Simulation summary

Formula & Space group & Case & Method & Remark & Result \\
\hline
[Zr(C$_{2}$H$_{4}$NO$_{2}$)(OH)$_{3}$(H$_{2}$O)]⁰(aq) & - & distorted octahedral, singlet, ligand bound by 1 amine N and 1 carboxyl O; ligand, in any protonation state: glycinate & ωB97M-V/SMD//B3LYP-D4 with no outer waters & - & intrinsic atomic orbital charge on Zr 1.71 e; intrinsic atomic orbital charge on the glycinate ligand -0.48 e; mean intrinsic atomic orbital charge per hydroxide ligand -0.46 e; intrinsic atomic orbital charge on the water ligand 0.16 e; intrinsic atomic orbital charge on the most positive H 0.436 e \\
germanium (Ge) & Fd-3m & interstitial palladium at a coherent (111) twin boundary, q = 0, with respect to the lowest-energy site in the bulk & HSE06 on r2SCAN geometries (VASP) & not checked against measurements; the reference site may not be converged & site energy (1.4 Å from the fault's middle, beside 6 Ge) -0.088 eV \\
OH-terminated amorphous SiO$_{2}$ (4.1 OH nm⁻²) & - & tetrakis(dimethylamido)titanium adsorbed, 1.45 nm² supercell & transition-state theory on optB88-vdW//r2SCAN+rVV10 & not checked against measurements; one patch of a glass that a learned potential made; the slab has a lower form & Arrhenius activation energy of molecular desorption (250 °C) 1.38 eV; log10 of the rate constant of molecular desorption in s⁻¹ (150 °C) 3.8; log10 of the rate constant of molecular desorption in s⁻¹ (250 °C) 7.0; log10 of the rate constant of molecular desorption in s⁻¹ (350 °C) 9.1; log10 of the rate constant of molecular desorption in s⁻¹ (450 °C) 10.6 \\
(2×2) phase of fcc-site O on Ir(111) at 1/4 ML coverage & - & F atom (in C4F5; bonded to C; F-C 1.37 Å; one of 4 alike) of reacted hexafluorobutadiene (split into F (on Ir) and C4F5 (on Ir and O)), surface concentration Γ = 0.98 nm⁻² & RPBE ΔSCF on r2SCAN+rVV10 geometries & not checked against measurements; other products may be lower & core-level F 1s binding-energy shift (relative to F bonded to C in gaseous C4F6, 1.35 Å from its heavy neighbour, after adding the adsorbate-free surface's work function) -2.87 eV \\
polar orthorhombic HfO$_{2}$ with Ti substituting for 12.5% of the cations & - & ε$_{biax}$ = +2%, (111) film, one Hf$_{28}$Ti$_{4}$O$_{64}$ SQS, monodomain, axes: 1 long, 3 along P (P = 0 in fluorite) & LDA & not checked against measurements & elastic constant C11 217 GPa; elastic constant C22 360 GPa; elastic constant C33 355 GPa; elastic constant C23 91 GPa; elastic constant C13 31 GPa; elastic constant C12 62 GPa \\
reaction Mo(CH2CHCH2)(Cp)* → Mo(Cp)* + CH2CHCH2* on Mo(111) & - & - & optB88-vdW//rev-vdW-DF2 & the same calculation in rev-vdW-DF2 missed its lab check; the barrier may be too low, as DFT didn't follow the whole path & activation barrier from the adsorbed reactant 0.35 eV \\
gold (Au) & Fm-3m & zirconium on a lattice site (Zr$_\text{Au}$) & PBEsol + defect scattering theory & - & residual resistivity in the dilute limit 11.9 μΩ cm per at.% \\
gaseous IrF(NH2) & - & name: amidofluoroiridium & CCSD(T)//ωB97X-D3(BJ) & not checked against measurements; a ground state's spin is unsure; spin-contaminated & vertical ionization energy 9.15 eV \\
(-111) crystal plane of beta-phase ZrF$_{4}$, as a surface & - & reaction Zr(OCH3)2* + 2 F* → Zr vacancy + ZrF2(OCH3)2(g) at a top Zr atom (originally bonded to 6 F), 1.80 nm² surface cell & RPBE//r2SCAN+rVV10 & not checked against measurements & desorption energy of the etch product 0.50 eV \\
SiH$_{2}$(NH$_{2}$)–NHSiH$_{3}$ + HF/H$_{3}$O⁺ reaction in water (Si–N cleavage, cluster model of H-rich nitride or polysilazane) & - & explicit solvation by 3 extra waters, 1 molar etchant in preassociated form, associative channel & ωB97M-V/SMD//B3LYP-D4 & this method missed its lab check; probably overstates the barrier, as another protonated group would leave first; ωB97M-V's Si-N barriers are far below those from measured etch rates & Gibbs energy barrier at 25 °C (largest rise from the reactants or any minimum reached first) 20.9 kJ/mol; log10 of the Eyring rate per bond in s⁻¹ (25 °C, 1 mol/L of preassociated etchant) 9.1 \\
IGZO (InGaZnO$_{4}$) & P2/m & gallium-on-zinc antisite defect next to a nitrogen atom occupying an oxygen lattice site (Ga$_\text{Zn}$–N$_\text{O}$), Ga and Zn ordered in rows, charge +1, spin 1/2, on the O site with 2 Ga and 2 Zn at a mean 2.03 Å, about Cs symmetry, nucleus: Ga with 3 O at 1.86 to 1.91 Å and 1 N at 1.93 Å, part of the defect, 1.93 Å from the atom with the most spin & DD-PBE0 on HSE06 geometries & - & quadrupole coupling eQVzz/h of ⁶⁹Ga 18.2 MHz; net spin on the atom (in its Voronoi cell) -0.006 electrons \\
gaseous Si(NCO)3⁺ & - & singlet, cation of: tris(isocyanato)silicon & ωB97X-D3(BJ) & - & Si-N distance (center to ligand) 1.622 Å; N-Si-N angle 120 degrees \\
gas-phase reaction Si(NEtMe)(OMe)3 → Si(NHMe)(OMe)3 + C2H4 & - & - & transition-state theory on PBE0-D3(BJ) & not checked against measurements & log10 of the high-pressure rate constant in s⁻¹ (200 °C) -18.5; log10 of the high-pressure rate constant in s⁻¹ (300 °C) -13.0; log10 of the high-pressure rate constant in s⁻¹ (400 °C) -9.0 \\
clean W(110) & - & NH3 adsorbed on a full inhibitor layer of aniline (bound by aniline → C6H6N* + ½ H2; 2.0 per nm²), 1.48 nm² supercell & RPBE//r2SCAN+rVV10 & r2SCAN+rVV10 missed its lab check on layers' densities and losses; the reference surface relaxed to a lower form & molecular adsorption energy (negative if bound) -0.07 eV \\
clean Cu(111) & - & bis(ethylcyclopentadienyl)ruthenium adsorbed, 0.88 nm² supercell & transition-state theory on r2SCAN+rVV10 & - & Arrhenius activation energy of molecular desorption (250 °C) 1.06 eV; log10 of the prefactor of molecular desorption in s⁻¹ (250 °C) 16.8; log10 of the rate constant of molecular desorption in s⁻¹ (150 °C) 4.1; log10 of the rate constant of molecular desorption in s⁻¹ (250 °C) 6.6; log10 of the rate constant of molecular desorption in s⁻¹ (350 °C) 8.2; log10 of the rate constant of molecular desorption in s⁻¹ (450 °C) 9.3 \\
gaseous Ta(NtBu)(NH2) & - & name: amido(tert-butylimido)tantalum & B2GP-PLYP-D3(BJ)//ωB97X-D3(BJ) & spin-contaminated & electronic energy of the triplet relative to the singlet 0.38 eV \\
Heusler Ni$_{2}$TiGa & Fm-3m & r2SCAN-relaxed structure & r2SCAN + Boltzmann transport with a constant relaxation time & this method missed its lab check on Hall coefficients for a constant mean free path; the lattice has imaginary phonons at 295 K in one or more functionals; the mean Hall coefficient's sign depends on the scattering that is assumed & ordinary weak-field Hall coefficient at 295 K (negative if electron-like) 0.584 ×10⁻¹⁰ m³/C \\
dissociation of adsorbed SiH$_{2}$Cl$_{2}$ into adsorbed SiHCl$_{2}$ and H on Si/Ti-terminated C54 TiSi$_{2}$(131) (a < b < c setting) & - & - & harmonic transition-state theory on RPBE//rev-vdW-DF2 & it probably has a faster way to split & log10 of the forward rate constant in s⁻¹ (200 °C) 12.5; log10 of the forward rate constant in s⁻¹ (300 °C) 12.5; log10 of the forward rate constant in s⁻¹ (400 °C) 12.5; log10 of the backward rate constant in s⁻¹ (300 °C, per site at unit coverages) 9.2; log10 of the reaction probability per collision from the gas (300 °C) 0.0 \\
the gas-phase dissociation (CF3)2CO → CF3CO + CF3 & - & parent molecule: hexafluoroacetone & ωB97M-V//ωB97X-D3(BJ) & not checked against measurements & bond dissociation energy at 0 K 3.54 eV \\
freestanding HfO$_{2}$ thin film with (111) orientation and 5 cation layers derived from the R3 bulk structure & - & indexed on a 5.1 × 5.1 × 5.1 Å cell, with 1 × (OH⁻ added on the positive face and H⁺ added on the negative face) per 44 Å² cell, faces named by its polarization as cut & r2SCAN+rVV10 & not checked against measurements; the film left that phase as it relaxed, and what it became depends on the search & mean cation Bader charge in cation layer 1 (counted from the polarization's positive face) 2.64 e; mean cation Bader charge in cation layer 2 (counted from the polarization's positive face) 2.66 e; mean cation Bader charge in cation layer 3 (counted from the polarization's positive face) 2.66 e; mean cation Bader charge in cation layer 4 (counted from the polarization's positive face) 2.66 e; mean cation Bader charge in cation layer 5 (counted from the polarization's positive face) 2.64 e \\
hydroxylated β-Ga2O3(010), with 5.8 terminal OH and 5.8 bridging OH per nm² & - & Cl atom (in Cl3Hf; bonded to Hf; one of 2 alike) of the adsorbed product of the step O-H* + HfCl4 → O-HfCl3* + HCl, coverage 0.73 per nm² & HSE06 ΔSCF on r2SCAN+rVV10 geometries & its lab check passed, but had no case like this; the product may have lower forms & core-level Cl 2p3/2 binding energy (from the vacuum level of the adsorbate-free surface, calibrated to one measured line) 203.81 eV \\
single tungsten adatom on suspended monolayer HfSe$_{2}$ (1T polytype) without defects & - & - & HSE06+rVV10 on r2SCAN+rVV10 geometries & not checked against measurements & barrier to pass through the sheet from where it lands 1.74 eV \\
gas-phase dissociative electron attachment e⁻ + W(CO)5(CNMe) → W(CO)5⁻ + CNMe & - & CNMe: methyl isocyanide & B2GP-PLYP-D3(BJ)//ωB97X-D3(BJ) & not checked against measurements & thermochemical threshold energy at 0 K 0.17 eV \\
F adatom on freestanding monolayer 1T-ZrS$_{2}$ & - & - & rev-vdW-DF2 & depends on the cell's size; not checked against measurements & formation energy when neutral (from F2 gas) -1.87 eV \\